Computed values

formula  space group  case  theory  remark  result
monoclinic HfO<sub>2</sub>  -  In<sub>i</sub> migration, path: the lowest for long-range travel within one plane, charge +3  r²SCAN  not checked against measurements  migration barrier E<sub>m</sub> 2.39 eV
cubic BN  -  Ga–vacancy pair moving on the B sublattice, path: the lowest for long-range travel, charge -3  HSE06  not checked against measurements  migration barrier E<sub>m</sub> 3.33 eV; migration volume ΔV<sub>m</sub> = ∂E<sub>m</sub>/∂P 0.2 Å3; rate of change of the diffusion barrier with equibiaxial tensile strain in the (001) plane, lowest value over orientations -124 meV/%; maximum ∂E<sub>m</sub>/∂ε<sub>biax</sub> over orientations, (001) plane, tensile strain positive 186 meV/%; minimum strain derivative of the migration barrier over orientations, uniaxial stress along [110] (tensile strain positive) -80 meV/%; largest (most positive) strain coefficient of the migration energy among orientations, under uniaxial tension along [110] 106 meV/%
Zr  P6<sub>3</sub>/mmc  Ni<sub>i</sub> migration  RPBE on r2SCAN geometries  not checked against measurements; activation energies built on it missed their lab check  migration energy for three-dimensional diffusion 0.31 eV
Cu  Fm-3m  F<sub>i</sub> migration, path: the lowest for long-range travel  PBEsol  -  migration barrier E<sub>m</sub> 0.20 eV
fcc Rh  -  Al–vacancy pair moving on the Rh sublattice, path: the lowest for long-range travel  r²SCAN  -  migration barrier E<sub>m</sub> 1.62 eV
β-Ga2O3  C2/m  Zr migration by the vacancy mechanism, path: the lowest for long-range travel along one line, on Ga's site, paired with a vacancy of Ga, charge -2  HSE06  depends on the cell's size; not checked against measurements  migration barrier E<sub>m</sub> 2.31 eV
niobium nitride NbN  P-6m2  vacancy-mediated migration of Ru, occupying the Nb lattice site, associated with a missing Nb atom  r²SCAN  not checked against measurements; activation energies built on it missed their lab check  migration barrier within the (001) plane 3.02 eV; upper limit on the migration energy for diffusion in all three dimensions 4.04 eV; peak energy of the highest impurity–vacancy exchange step, measured from the most strongly bound impurity–vacancy pair 2.95 eV
TaN  P-6m2  Si migration by the vacancy mechanism, on N's site, paired with a vacancy of N  RPBE on r2SCAN geometries  not checked against measurements; activation energies built on it missed their lab check  migration barrier within the (001) plane 4.12 eV; upper limit on the migration energy for diffusion in all three dimensions 7.08 eV; peak energy of the highest impurity–vacancy exchange step, measured from the most strongly bound impurity–vacancy pair 2.90 eV
intermetallic Al<sub>3</sub>Zr  Pm-3m  Zr vacancy  RPBE  the same calculation in r2SCAN missed its lab check on diffusion in compounds  migration barrier E<sub>m</sub> 3.17 eV; sum of defect formation energy and migration barrier, stoichiometric crystal at 300 °C 3.75 eV
Si<sub>2</sub>N<sub>2</sub>O  Cmc2<sub>1</sub>  Ge<sub>i</sub> migration, path: the lowest for long-range travel along one line, charge +2  PBEsol  not checked against measurements  migration barrier E<sub>m</sub> 0.69 eV; migration volume ΔV<sub>m</sub> = ∂E<sub>m</sub>/∂P 3.5 Å3; strain derivative of the migration barrier for biaxial strain in the (001) plane (tensile positive) -30 meV/%; dE_m/dε (uniaxial stress ∥ [100], tensile ε > 0) 28 meV/%
diffusion of the interstitial C in bulk Al3Sc  -  -  RPBE  the same calculation in r2SCAN missed its lab check  migration activation energy 1.75 eV
alpha-quartz SiO<sub>2</sub>  -  Fe<sub>i</sub> migration, path: the lowest for long-range travel along one line, charge +2  r²SCAN  not checked against measurements  migration barrier E<sub>m</sub> 0.08 eV; migration volume ΔV<sub>m</sub> = ∂E<sub>m</sub>/∂P 0.5 Å3